BLYP gives NaMgP (space group P6_3mc, no. 186) a formation enthalpy of -0.66 eV per atom.